First-principles data

the iron niobium vanadium oxide FeNbV<sub>2</sub>O<sub>8</sub> (space group P2) was studied in r²SCAN+U, where its net magnetic moment μ equals 0.25 μB per atom. RbCu2P (space group Fd-3m) was studied in HSEsol, where its net magnetic moment μ equals 0.00 μB per atom. Within HSEsol, RbPS3 (space group P212121) is found to have a net magnetic moment μ of 0.00 μB per atom. TaO2F (space group P4/mmm) was studied in r²SCAN+rVV10, where its net magnetic moment μ equals 0.00 μB per atom. Within r2SCAN, the sodium lithium chloride NaLiCl<sub>2</sub> (space group I-42d) is found to have a net magnetic moment μ of 0.00 μB per atom. Within r2SCAN, KMnGaAs2 (space group I-4m2) is found to have a net magnetic moment μ of 0.00 μB per atom. BaLaDyMgSe<sub>2</sub>S<sub>3</sub> (space group Cmc2<sub>1</sub>) was studied in PBE (remark: 4f moments left out), where its net magnetic moment μ equals 0.00 μB per atom. Within r2SCAN, the silver yttrium sulfide AgYS<sub>2</sub> (space group R-3m) is found to have a net magnetic moment μ of 0.00 μB per atom. Within HSE06, CALYO (space group I4mm) is found to have a net magnetic moment μ of 0.00 μB per atom. Within r²SCAN+rVV10, the sodium silver iodide NaAgI<sub>2</sub> (space group I-42d) is found to have a net magnetic moment μ of 0.00 μB per atom. Within r2SCAN, NaMn<sub>3</sub>AsTe<sub>2</sub> (space group P2<sub>1</sub>/m) is found to have a net magnetic moment μ of 0.00 μB per atom. Within r²SCAN+rVV10, the lithium nickel chloride Li<sub>6</sub>NiCl<sub>8</sub> (space group Fm-3m) is found to have a net magnetic moment μ of 0.00 μB per atom.